| compound | space group | method | formation energy [eV/atom] |
|---|---|---|---|
| GeW7Si16O48 | C2 | r2SCAN+U | -2.65 |